Simulation summary

NbCo2SbS2 in Pmn21, (100) surface plane, slab thickness = 7.2 Å by DFT (PBEsol) -> E_surf 0.15 J/m^2
Al2AsSb in R3m, (11-20) surface, 4.2 Å film by DFT (PBE) -> E_surf 0.46 J/m^2